Calculated properties

ordered Cd0.75Zn0.25Te (space group P-43m) by PBEsol → lowest optical phonon at the zone centre (negative if imaginary) 34.41 cm⁻¹, mean lattice thermal conductivity at 300 K 5.229 W/(m K), mean lattice thermal conductivity at 300 K with a single isotope of each element 5.307 W/(m K)
S1 Ti2 (space group P63/mmc) by rev-vdW-DF2 → lowest optical phonon at the zone centre (negative if imaginary) 122.5 cm⁻¹
Cd2 Hg2 Te5 Zn1 (space group Cm) by Stillinger-Weber (force field) → lowest optical phonon at the zone centre (negative if imaginary) 43.01 cm⁻¹
Cu1 Ir2 Y2 (space group Immm) by PET-OMat-S (machine-learned potential) → lowest optical phonon at the zone centre (negative if imaginary) 90.45 cm⁻¹
Hg2MgZn3S6 (space group Cm) by PET-OMat-S (machine-learned potential) → lowest optical phonon at the zone centre (negative if imaginary) 23.78 cm⁻¹
B2PSb (space group R3m) by PBEsol → lowest optical phonon at the zone centre (negative if imaginary) 147.1 cm⁻¹, mean lattice thermal conductivity at 300 K 161.3 W/(m K), lattice thermal conductivity across the c axis at 300 K 177.6 W/(m K), lattice thermal conductivity along the c axis at 300 K 128.7 W/(m K), mean lattice thermal conductivity at 300 K with a single isotope of each element 201.4 W/(m K)
B2 Ba1 O6 Zr1 (space group R-3) by PBEsol → lowest optical phonon at the zone centre (negative if imaginary) 72.16 cm⁻¹
Lu1 S4 Ta1 (space group C2/c), under uniaxial strain of +1.5% in the [001] direction, other dimensions fixed by r2SCAN → lowest optical phonon at the zone centre (negative if imaginary) 68.28 cm⁻¹
As1 Ga3 N1 P1 (space group Imm2) by PET-OMAD-S (machine-learned potential) → lowest optical phonon at the zone centre (negative if imaginary) 75.89 cm⁻¹, mean lattice thermal conductivity at 300 K 17.17 W/(m K), mean lattice thermal conductivity at 300 K with a single isotope of each element 17.45 W/(m K)
Li2ZrP2 (space group P-3m1) by WC → lowest optical phonon at the zone centre (negative if imaginary) 180.3 cm⁻¹
MgZn3Se3Te (space group P3m1), +1% biaxial strain in the (11-20) plane, other dimensions held by PBEsol → lowest optical phonon at the zone centre (negative if imaginary) 38.17 cm⁻¹
Cd1 Cl3 Fr1 (space group Pm-3m), under +2.25% shear between [110] and [001] by SG4 → lowest optical phonon at the zone centre (negative if imaginary) 43.38 cm⁻¹, mean electronic relative permittivity 3.641, long-wavelength refractive index (mean over directions) 1.908